* CaCu2Ga8 (space group I4/mmm): r2SCAN √⟨v_F²⟩ 9.24 10⁵ m/s, intraband plasma frequency for a-axis polarisation 6.30 eV, plasma frequency for light polarized along b 6.30 eV, c-axis plasma energy ħω_p 4.17 eV
* Pb2SnAs2 (space group R-3m): r2SCAN √⟨v_F²⟩ 8.37 10⁵ m/s, intraband plasma frequency for a-axis polarisation 3.56 eV, plasma frequency for light polarized along b 3.56 eV, c-axis plasma energy ħω_p 4.66 eV
* Cu5Zn4Al (space group R-3m): r2SCAN √⟨v_F²⟩ 13.22 10⁵ m/s, intraband plasma frequency for a-axis polarisation 9.03 eV, plasma frequency for light polarized along b 9.03 eV, c-axis plasma energy ħω_p 8.29 eV
* Sr2AlSiO6 (space group Fm-3m): r2SCAN √⟨v_F²⟩ 2.45 10⁵ m/s, intraband plasma frequency for a-axis polarisation 2.49 eV, plasma frequency for light polarized along b 2.49 eV, c-axis plasma energy ħω_p 2.49 eV
* Mo2N (dimolybdenum nitride) (space group I41/amd): r2SCAN √⟨v_F²⟩ 4.37 10⁵ m/s
* Cu4HgSn (space group F-43m): r2SCAN √⟨v_F²⟩ 9.67 10⁵ m/s, intraband plasma frequency for a-axis polarisation 6.47 eV, plasma frequency for light polarized along b 6.47 eV, c-axis plasma energy ħω_p 6.47 eV
* In3S4 (space group Cmmm): r2SCAN √⟨v_F²⟩ 10.87 10⁵ m/s, intraband plasma frequency for a-axis polarisation 4.23 eV, plasma frequency for light polarized along b 3.84 eV, c-axis plasma energy ħω_p 4.29 eV
* AgCd3 (space group P63/mmc): r2SCAN √⟨v_F²⟩ 14.11 10⁵ m/s, intraband plasma frequency for a-axis polarisation 7.98 eV, plasma frequency for light polarized along b 7.98 eV, c-axis plasma energy ħω_p 7.87 eV
* NiGa (space group P6/mmm): r2SCAN √⟨v_F²⟩ 6.82 10⁵ m/s, intraband plasma frequency for a-axis polarisation 3.10 eV, plasma frequency for light polarized along b 3.10 eV, c-axis plasma energy ħω_p 8.67 eV
* Ba2BiHgO6 (space group Fm-3m): r2SCAN √⟨v_F²⟩ 5.85 10⁵ m/s, intraband plasma frequency for a-axis polarisation 3.39 eV, plasma frequency for light polarized along b 3.39 eV, c-axis plasma energy ħω_p 3.39 eV
* Ta2CN (space group P63/mmc): r2SCAN √⟨v_F²⟩ 4.80 10⁵ m/s, intraband plasma frequency for a-axis polarisation 4.46 eV, plasma frequency for light polarized along b 4.46 eV, c-axis plasma energy ħω_p 4.96 eV
* Ni5Te4 (space group Pmm2): r2SCAN √⟨v_F²⟩ 3.48 10⁵ m/s, intraband plasma frequency for a-axis polarisation 3.69 eV, plasma frequency for light polarized along b 2.75 eV, c-axis plasma energy ħω_p 2.23 eV